zinc blende gallium monoarsenide (F$\bar{4}$3m, cubic), phosphorus substituting for gallium ($\mathrm{P_{Ga}}$), charge 0
functional: r2SCAN
remark: such values missed their lab check; metastable, as the same atoms form a lower defect; one k-point can split like atoms by about 0.3 eV
As 3d core-electron binding energy shift ΔCEBE referenced to defect-free bulk (initial-state model, mean of 3 atoms at a distance of 2.3 Å from the defect centre): 0.48 eV
initial-state As 3d BE shift vs. pristine bulk (one atom, 2.9 Å from defect center): -0.72 eV
As 3d core-electron binding energy shift ΔCEBE referenced to defect-free bulk (initial-state model, mean of 3 atoms at a distance of 4.2 Å from the defect centre): 0.02 eV